Calculated properties

Task: estimate the WC result for Ce2Rh3Al [R-3m].
Answer: calculated electronic band gap 0.0 eV